tetragonal YZrN<sub>2</sub> in P4/mmm was studied in PBEsol, where its density of states within about 0.4 eV of the Fermi energy equals 0.235 states/eV per atom.
Within HSE06, monoclinic Ga<sub>2</sub>Al<sub>4</sub>AsSb<sub>5</sub> in C2 is found to have a calculated largest energy gap near the Fermi level of 1.415 eV and a calculated E<sub>LUMO</sub> − E<sub>HOMO</sub> of 1.415 eV.
A (101)-oriented surface of rutile WO<sub>2</sub> in P4<sub>2</sub>/mnm (slab thickness = 9.4 Å) was studied in PBEsol, where its density of states within about 0.2 eV of the Fermi energy equals 0.196 states/eV per atom.
A (100)-oriented surface of monoclinic KLiZnTe<sub>2</sub> in C2/m (slab thickness = 12.0 Å) was studied in optB86b-vdW, where its ionisation energy equals 4.3 eV.
A (100)-oriented surface of tetragonal BaIr<sub>2</sub>Sn<sub>2</sub> in P4/nmm (slab thickness = 6.8 Å) was studied in optB88-vdW (remark: doubtful: it includes the strain energy of another functional's geometry), where its surface energy per unit area equals 0.9 J m⁻².
Within TM, a (100)-oriented surface of monoclinic Cd<sub>5</sub>S<sub>2</sub>Se<sub>3</sub> in C2 (slab thickness = 18.9 Å) is found to have a calculated E<sub>gap</sub> of 0.8 eV.
An arsenic-on-chromium substitution in C15 NbCr<sub>2</sub> (sublattice concentration 1/16) was studied in r²SCAN+rVV10, where its density of states within about 0.4 eV of the Fermi energy equals 0.910 states/eV per atom.
Within PBEsol, a (11-20)-oriented surface of hexagonal MnIr<sub>3</sub> in P-6m2 (slab thickness = 8.0 Å) (remark: doubtful) is found to have a magnetization M of 0.3 Bohr magnetons per atom.
monoclinic Ti<sub>2</sub>MnSeS<sub>5</sub> in Cm was studied in r²SCAN+rVV10, where its ΔE<sub>f</sub> equals -1.3 eV atom⁻¹.
A (100)-oriented surface of orthorhombic BeCdSe<sub>2</sub> in Pna2<sub>1</sub> (slab thickness = 13.5 Å) was studied in PBEsol, where its ionisation energy equals 5.9 eV.
Within HSE06, tetragonal Ca<sub>4</sub>GeSe<sub>5</sub> in I4 is found to have a cell parameter a of 9.338 Å, a unit-cell edge length c of 5.923 Å, a crystallographic density D<sub>x</sub> of 4.037 g/cm^3, an average nearest-neighbour interatomic distance of 2.854 Å and a mean Se–neighbor distance (6 nearest neighbors) of 2.958 Å.
Within LDA, a selenium-on-sulfur substitution (site 1 of 2) in orthorhombic Sc<sub>4</sub>S<sub>3</sub> in Cmmm (sublattice concentration 1/12) (remark: doubtful: it includes the strain energy of another functional's geometry) is found to have a substitution energy of 1.1 eV.
A neutral Ti vacancy (next to 12 Ti) in Ti4Zn in I4/mmm (25-atom cell, Ti-rich) was studied in MS-PBEl (remark: doubtful: it includes the strain energy of another functional's geometry), where its E<sub>f</sub> equals 2.4 eV.
Within r2SCAN, a (11-20)-oriented surface of trigonal HfCo<sub>2</sub>P<sub>2</sub> in P-3m1 (slab thickness = 12.7 Å) is found to have an E<sub>vac</sub> − E<sub>F</sub> of 4.5 eV.
monoclinic Cs<sub>2</sub>LiAgTiTe<sub>4</sub> in P2 was studied in HSE06, where its calculated E<sub>gap</sub> equals 1.9 eV.
Within r2SCAN, a neutral antimony vacancy (site 3 of 4) in triclinic Zr<sub>3</sub>Pd<sub>4</sub>Sb<sub>4</sub> in P1 (supercell size: 33 atoms, reference: pure elements) is found to have an E<sub>f</sub> of 3.0 eV.